Calculated properties

Task: estimate the DFT-PBEsol result for the band of the W-F stretch of F bonded to W (the higher in wavenumber of 2 such; one mode per cell) at the reacting site after the step O-H* + O-WF5* → (O)2WF4* + HF (earlier: WF6 binds at O-H and loses F as HF) on amorphous InGaZnO4 with a surface OH density of 6.9 nm⁻² (cell area 1.2 nm²) (remark: one small patch, and a learned potential made the glass; the product may have lower forms).
Answer: mean bond length ⟨r⟩ of the stretching bonds 1.856 Å

Task: estimate the DFT-PBEsol result for a C-for-O substitution in m-zirconium dioxide (threefold-coordinated O site, -2 charge state).
Answer: minimum principal value of the onsite force-constant tensor Φii of the carbon atom 5.1 eV/Å², on-site IFC of C (intermediate axis) 17.3 eV/Å² and on-site force constant of C along the stiffest direction 33.1 eV/Å²

Q: What does r2SCAN+rVV10//rev-vdW-DF2 give for the reaction 5 TiF4(g) + 112/9 SiCl4(g) + 16 H2(g) → Ti5Si3(s) + 80/9 SiCl2F2(g) + 5/9 SiF4(g) + 32 HCl(g) (remark: this method missed its lab check, putting depositions too far uphill)?
A: The E_elec(products) − E_elec(reactants) is 21.54 eV, the ΔG at 200 °C with each gas at 1 bar is 15.29 eV, the ΔG at 300 °C with each gas at 1 bar is 13.95 eV and the ΔG at 400 °C with each gas at 1 bar is 12.61 eV.

Q: What does DFT (r2SCAN) give for an Os-for-Al substitution in Al3Ni2 (space group P-3m1) (most stable of the symmetry-inequivalent sites) (remark: not checked against measurements)?
A: The solution energy of Os relative to bulk Os and bulk Al is 2.44 eV.

Q: What does DFT (r2SCAN) give for interstitial O near the a-La2O3/a-SiO2 interface (2.0 Å into the amorphous SiO2 from interface 1, bonded to 1 La + 1 O + 1 Si at charge 0, bonded to 2 Si at charge -2, Fermi level at the VBM of amorphous La2O3, against O2 molecules) (remark: one site in one model; includes a wider rearrangement of the stack; not checked against measurements)?
A: The formation energy, charge state -2 is 1.58 eV.

Q: What does HSE06 on r2SCAN geometries give for a Zn atom (bonded to 4 O; to 5 O without the defect; 2.45 Å from the defect) at an O vacancy holding two H (charge +2; as one H on metal and a hydroxyl; the missing O was bonded to 3 In and 1 Zn; nearest metals In at 2.1 Å, In at 2.1 Å, Zn at 2.5 Å, In at 2.6 Å and Zn at 3.2 Å) in amorphous In-Ga-Zn-O (In:Ga:Zn = 2:1:3) (remark: such values missed their lab check; a learned potential made the glass)?
A: The ⁶⁷Zn quadrupole coupling constant (C_Q) is 19.2 MHz.

Q: What does r2SCAN+rVV10 give for the enol tautomer of acetylacetone on pristine IrO2(110) (molecular adsorption, coverage 0.83 nm⁻²) (remark: the thin slab distorts; at best metastable, as a reacted form is lower in r2SCAN+rVV10)?
A: The E_def(surface) is 0.75 eV, the ΔE_def of the adsorbate is 4.29 eV, the adsorbate-surface interaction energy relative to the deformed fragments is -8.67 eV and the adsorption energy contribution from nonlocal vdW correlation is -0.65 eV.

Q: What does hybrid DFT (HSE06) give for V_O with 2 N substituting for 2 adjacent O, near the amorphous SiO2/amorphous InGaZnO4 interface (0.8 Å into the a-InGaZnO4 from interface 1) (remark: one site in one model; a metastable level; involves a charge at which two N have bonded as N2 or its anion; includes a wider rearrangement of the stack; an unsure charge correction; its depth differs with its charge; this method missed its lab check)?
A: The ε(+2/+1) − E_VBM, a-InGaZnO4 is 1.14 eV.

Task: estimate the RPBE on rescaled r2SCAN geometries result for a free-standing 0.21 nm thick (100) film of Mo2N (space group I41/amd) (1 atomic layer) (remark: this method missed its lab check on elements' work functions).
Answer: electron work function 4.60 eV

Task: estimate the hybrid DFT (HSE06) result for N substituting for O, with H added, near the a-Al2O3/a-InGa3Zn2O8 interface (6.3 Å into the a-InGa3Zn2O8 from interface 1) (remark: one site in one model; includes a wider rearrangement of the stack; an unsure charge correction; the passivant doesn't stay bonded at the defect; not checked against measurements).
Answer: binding energy of H relative to a free H atom (positive if bound), charge state +5 before and after binding 3.86 eV, binding energy of H relative to a free H atom (positive if bound), charge state +4 before and after binding 3.07 eV, detachment energy of hydrogen as a free atom when the Fermi level lies at the valence band edge of amorphous InGa3Zn2O8 5.51 eV and binding energy Eb referenced to an isolated H atom, positive for a bound state, for the Fermi level at the middle of the amorphous InGa3Zn2O8 band gap 4.08 eV

Q: What does RPBE on rescaled r2SCAN geometries give for the Ti-O pair (Ti on Al's site and O off-centre on a vacant Ni site) in NiAl (space group Pm-3m) (CsCl type structure, 108-site supercell, 4.50 Å apart, on lattice sites 4.75 Å apart, sharing no host neighbours, O beside 4 Al and 1 Ni) (remark: not checked against measurements; may include binding to the vacancy beside O)?
A: The Eb (positive if bound) is 0.050 eV.

Q: What does HISS give for O-deficient site (V_O) with added N close to the a-HfO2/a-In2O3 interface (5.4 Å into the a-HfO2 from interface 1) (remark: one site in one model; a metastable level in HSE06; the defect moves or rebonds away from this site; includes a wider rearrangement of the stack; the same calculation in HSE06 missed its lab check)?
A: The ε(+2/+1) − E_VBM, a-In2O3 is 2.11 eV.

Q: What does r2SCAN+rVV10 give for the reaction Ta-O + HBr → Ta-Br + H-O of one molecule with one Ta-O bond in a-Ta2O5 (single 2.01 Å bond picked for low TS energy, attacked Ta 5-fold coordinated by O, leaving O 3-fold coordinated by Ta with its other bonds at 100° and 141° to this one) (remark: a learned potential made the glass; the attacked bond doesn't fully break)?
A: The ZPE correction to the barrier measured from the separated reactants (free gas and empty glass) is 0.02 eV and the reaction-energy zero-point correction ΔZPE (free gas and pristine glass as reference) is 0.15 eV.

Q: What does transition-state theory with Eckart tunneling on PW6B95-D3(BJ)//ωB97X-D3(BJ) give for the protonolysis reaction CrO2Cl2(g) + HI(g) → CrO2ClI(g) + HCl(g) (remark: the same calculation in ωB97M-V missed its lab check on rates)?
A: The log10 of the bimolecular rate constant in cm³/(molecule·s) at 100 °C (high-pressure limit) is -23.5, the log10 of the bimolecular rate constant in cm³/(molecule·s) at 200 °C (high-pressure limit) is -21.3, the log10 of the bimolecular rate constant in cm³/(molecule·s) at 300 °C (high-pressure limit) is -19.8 and the log10 of the bimolecular rate constant in cm³/(molecule·s) at 400 °C (high-pressure limit) is -18.8.

Task: estimate the HISS + transition-state theory with a kT/h prefactor result for a Si3≡Si• dangling bond near the HfSiO4/Si(001) interface (0.6 Å into the Si from interface 1, the upper (001) face of Si against HfSiO4, total charge +1, reaction: Si-H + H on an anion → bare Si + H2) (remark: one path at one site in one model; the H2 is bound to the site; the same calculation in HSE06 missed its lab check).
Answer: log10(k_rev/s⁻¹) with zero-point energy correction at 125 °C 10.4 and log10(k_rev/s⁻¹) with zero-point energy correction at 400 °C 11.6

Task: estimate the RPBE on r2SCAN geometries result for Zr diffusion via vacancies in WC (tungsten carbide) (space group P-6m2) (W sublattice, paired with V_W, rich limits at the elemental references or the onset of spontaneous vacancy formation, other compounds not considered) (remark: the same calculation in r2SCAN missed its lab check; may not be converged with the cell's size; diffusion in real samples may be far faster).
Answer: Ea for diffusion, equilibrium cv, W-rich 9.21 eV and Ea for diffusion, equilibrium cv, C-rich 8.81 eV